Calculated properties

| formula | space group | case | functional | result |
|---|---|---|---|---|
| Ge7Si | R3m, #160 | - | DFT (LDA) | ΔH_f 0.01 eV per atom |
| Li3NbS3Te | R3m, #160 | +2% biaxial strain in the (0001) plane, other dimensions held | DFT-PBEsol | static ε_r 4.5 |
| Cs2NaZnF6 | Fm-3m | at 16 GPa | DFT-r2SCAN | V/N 13.3 Å3/atom |
| NaBaLaI6 (sodium barium lanthanum iodide) | P3, #143 | - | DFT-PBEsol | V/N 36.7 Å3/atom |